Calculated properties

| formula | space group | case | method | result |
|---|---|---|---|---|
| FeIrGa | Pnma | double counting: fixed, kelvin: 600 | r2SCAN+DMFT at 600 K with a fixed double counting, paramagnetic | DMFT spectral gap in the paramagnetic state 0.0 eV |
| WReCo2B2 | Pmn21 | double counting: fixed, bands: r2scan, kelvin: 600 | r2SCAN+DMFT at 600 K with a fixed double counting, paramagnetic | DMFT spectral gap in the paramagnetic state 0.0 eV; mass renormalisation factor within DMFT 1.17; γ per formula unit (DMFT) 7.0 mJ/(mol K²); largest screened local moment along one axis from paramagnetic DMFT 0.08 Bohr magnetons; maximum instantaneous local moment along a single axis (DMFT) 1.39 Bohr magnetons |
| CoPdGe | P-62m | - | PBEsol+DMFT at 600 K with a fixed double counting, paramagnetic | DMFT spectral gap in the paramagnetic state 0.0 eV; mass renormalisation factor within DMFT 1.85; γ per formula unit (DMFT) 15.2 mJ/(mol K²); maximum instantaneous local moment along a single axis (DMFT) 1.45 Bohr magnetons; largest screened local moment along one axis from paramagnetic DMFT 0.59 Bohr magnetons |
| TiMn2 | R-3m | - | PBEsol+DMFT at 600 K with a fixed double counting, paramagnetic | DMFT spectral gap in the paramagnetic state 0.0 eV; mass renormalisation factor within DMFT 1.93; γ per formula unit (DMFT) 27.8 mJ/(mol K²); maximum instantaneous local moment along a single axis (DMFT) 2.29 Bohr magnetons; largest screened local moment along one axis from paramagnetic DMFT 1.00 Bohr magnetons |
| phi-Mn3Al10 | - | double counting: fixed, bands: r2scan, kelvin: 600 | r2SCAN+DMFT at 600 K with a fixed double counting, paramagnetic | DMFT spectral gap in the paramagnetic state 0.0 eV; largest screened local moment along one axis from paramagnetic DMFT 0.87 Bohr magnetons; maximum instantaneous local moment along a single axis (DMFT) 2.06 Bohr magnetons |
| Mn3Fe3Si2B | P-62m | double counting: fixed, bands: r2scan, kelvin: 600 | r2SCAN+DMFT at 600 K with a fixed double counting, paramagnetic | DMFT spectral gap in the paramagnetic state 0.0 eV; long-lived local magnetic moment (DMFT) 2.24 Bohr magnetons; instantaneous local moment (DFT+DMFT) 2.75 Bohr magnetons |
| Ti2Fe3Ga | P63/mmc | double counting: fixed, kelvin: 600 | PBEsol+DMFT at 600 K with a fixed double counting, paramagnetic | DMFT spectral gap in the paramagnetic state 0.0 eV; mass renormalisation factor within DMFT 2.50; γ per formula unit (DMFT) 108.8 mJ/(mol K²); largest screened local moment along one axis from paramagnetic DMFT 1.00 Bohr magnetons; maximum instantaneous local moment along a single axis (DMFT) 2.02 Bohr magnetons |
| Ti4Cr2InSn | P-4m2 | double counting: fixed, bands: pbesol, kelvin: 600 | PBEsol+DMFT at 600 K with a fixed double counting, paramagnetic | DMFT spectral gap in the paramagnetic state 0.0 eV; long-lived local magnetic moment (DMFT) 2.16 Bohr magnetons; instantaneous local moment (DFT+DMFT) 3 Bohr magnetons |
| ScVN2 | I41/amd | double counting: following, bands: pbesol, kelvin: 300 | PBEsol+DMFT at 300 K, paramagnetic | DMFT spectral gap in the paramagnetic state 0.0 eV; mass renormalisation factor within DMFT 2.08; γ per formula unit (DMFT) 11.2 mJ/(mol K²); largest screened local moment along one axis from paramagnetic DMFT 0.52 Bohr magnetons; maximum instantaneous local moment along a single axis (DMFT) 1.87 Bohr magnetons |
| Mo3Mn3C | Fd-3m | double counting: fixed, bands: pbesol, kelvin: 600 | PBEsol+DMFT at 600 K with a fixed double counting, paramagnetic | DMFT spectral gap in the paramagnetic state 0.0 eV; mass renormalisation factor within DMFT 1.49; γ per formula unit (DMFT) 30.6 mJ/(mol K²); largest screened local moment along one axis from paramagnetic DMFT 0.55 Bohr magnetons; maximum instantaneous local moment along a single axis (DMFT) 2.09 Bohr magnetons |
| Z-phase CrNbN | - | double counting: fixed, bands: pbesol, kelvin: 600 | PBEsol+DMFT at 600 K with a fixed double counting, paramagnetic | DMFT spectral gap in the paramagnetic state 0.0 eV; mass renormalisation factor within DMFT 1.19; γ per formula unit (DMFT) 2.9 mJ/(mol K²); largest screened local moment along one axis from paramagnetic DMFT 0.10 Bohr magnetons; maximum instantaneous local moment along a single axis (DMFT) 1.90 Bohr magnetons |
| ZrNbFe4 | F-43m | double counting: fixed, bands: r2scan, kelvin: 600 | r2SCAN+DMFT at 600 K with a fixed double counting, paramagnetic | DMFT spectral gap in the paramagnetic state 0.0 eV; largest screened local moment along one axis from paramagnetic DMFT 0.73 Bohr magnetons; maximum instantaneous local moment along a single axis (DMFT) 1.95 Bohr magnetons |